Calculations on the Si_As defect in LaRhAsO [P4/nmm, tetragonal] (1 in 8) with SevenNet-0 (machine-learned potential) yield a substitution energy E_sub of 0.5 eV.

With r2SCAN, we obtain for the (100) surface plane of D023 MgAg₃ (8.1 Å film) a D(E) averaged from about 0.2 eV below to about 0.2 eV above EF of 0.283 states/eV per atom.